Calculated properties

According to r2SCAN+rVV10, O substituting for N in Hf4InGaN2 in P-6m2 (1 in 8) (remark: doubtful) has a substitution energy of -0.66 eV.

According to SevenNet-0 (machine-learned potential), Co substituting for Cr in CrIr7 in Fm-3m (1 in 4) has a substitution energy of 1.32 eV.

At the PBEsol level, a (100)-oriented ordered In₀.₅Ga₀.₅S₀.₅Se₀.₅ surface in Pmn2₁ (5.8 Å thin film) shows a surface energy γ of 0.62 J/m^2.

According to HSE06, neutral N at an interstitial site in ZnGaBi in F4̄3m (24 atoms per supercell) has a calculated energy of the lowest unoccupied state relative to the highest occupied state of 0.000 eV.

At the PBEsol level, ordered In₀.₄Ga₀.₆P₀.₈As₀.₂ in Cm shows an electron effective mass of 0.07 m0.

At the r2SCAN level, Ti4TaNbP2 in Amm2 shows a N(E) within ~0.4 eV of E_F of 0.657 states/eV per atom, a Hill shear modulus of 93.82 GPa, a Hill Young's modulus E_H of 239.2 GPa, a mixing enthalpy with respect to Cmcm Ti₂TaP and Cmcm Ti₂NbP of 0.164 meV/atom, a ν_VRH of 0.275 and a polycrystalline longitudinal sound velocity of 6.541 km/s.

At the BEEF-vdW level, Ba₆Pt₂Au in P3̄1m shows a calculated E_gap of 0.00 eV.

According to r2SCAN, neutral Zn on the Zr site (next to 1 Hf, 12 Zn and 3 Zr) in HfZr₂NbZn₈ in Cm (relative to the pure elements, supercell of 36 atoms) has a defect formation energy of 0.49 eV.

At the PBEsol level, a (110)-oriented MgCe surface in Pm3̄m (16.0 Å thin film) shows a N(E) within ~0.2 eV of E_F of 4.117 states/eV per atom, a degree of spin polarisation around E_F of 70.30 % and a highest spin magnetic moment among all atomic sites of 1.041 μ_B.

At the HSE06+D3(BJ) level, NbW2ReSe8 in Imm2 shows a calculated width of the largest electronic gap close to E_F of 1.159 eV and a calculated energy of the lowest unoccupied state relative to the highest occupied state of 1.159 eV.

According to r2SCAN, a neutral In vacancy in a sheet of InSiTe₃ (30 atoms per supercell) has a height difference Δz between the highest and lowest atoms of 3.913 Å, an average outward relaxation of the first-neighbor shell around the defect of 0.054 Å and a maximum atomic displacement in the host lattice of 0.208 Å.

At the r2SCAN+D3(BJ) level, a 2D form of ZrSn₂S₄Se₂ in C2/m (2L) shows an ionization energy of 6.61 eV.